[PBEsol] CaTeF6 (C2/m) (remark: doubtful): electron effective mass m* = 1.16 m0